formula  space group  theory  average voltage for full Li extraction [V]  average lithium binding energy Eb [eV/atom]  V_avg for complete Li removal [V]
LiNiFeV2O8  P1  r2SCAN+U  4.70  4.70  4.70